First-principles data

[GGA-PBE] hexagonal WO3 in P6/mmm, (11-20) face, d_slab = 8.6 Å: electron affinity = 6.2 eV; vs measured: WO3 (P21/c): electron affinity = 6.4 eV
[PW91] TaSi2, (0001) film, about 9 Å thick: density of states within about 0.2 eV of the Fermi level = 0.795 states/eV per atom
[GGA-PBEsol] CoCu in P2/m, (001) face, d_slab = 18.2 Å: net magnetic moment = 0.8 μB/atom
[GGA-PBEsol] ordered AlAs0.5Sb0.5 in P3m1, (11-20) face, d_slab = 8.4 Å: ionization energy = 5.2 eV
[r²SCAN] half-Heusler TiPtGe in F-43m, (110) surface, 8.4 Å film: work function = 4.3 eV
[r²SCAN] PtPdSi in I-4m2, neutral Si vacancy, 24-atom cell: mean outward shift of the defect site's first shell of neighbours = -0.027 Å, largest shift of a host atom = 0.080 Å
[LDA] Pt3Se4Te2 in C2/m, (010) face, d_slab = 3.9 Å: work function = 5.5 eV
[HSE06@PBE] ordered Sn0.5Ge0.5O2 in Cmmm, (010) face, d_slab = 13.1 Å: calculated band gap = 2.5 eV
[r²SCAN] Mo6IrCu in P4/mmm, neutral vacancy on the Mo sublattice (next to 4 Ir and 8 Mo), supercell of 32 atoms: density of states within about 0.4 eV of the Fermi level = 0.797 states/eV per atom
[PET-OMAD-S+D3(BJ) (machine-learned potential)] SnSSe in P21/m, sheet, 1 layer: cleavage energy = 0.5 J/m2
[rev-vdW-DF2] MoSi3C4 in P3m1, (11-20) face, d_slab = 6.2 Å (remark: doubtful: it includes the strain energy of another functional's geometry): surface energy = 2.6 J/m2
[LDA] SiO2 in I-4, (110) surface, 12.5 Å film: electron affinity = 4.8 eV; vs measured: SiO2 (amorphous): electron affinity = 0.9 eV (300 K, approximate)